First-principles data

According to r²SCAN+rVV10, Ti(OiPr)4 adsorbed on fluorinated rutile SnO2(110), with 4.7 terminal F and 4.7 bridging F per nm² (coverage 0.58 per nm², intact) (remark: the gap nearly closes, so it's sensitive to the cell and method) has a shortest nonbonded distance from adsorbate Ti to surface F of 3.33 Å and a largest change in Ti-O bond length on adsorption of 0.032 Å.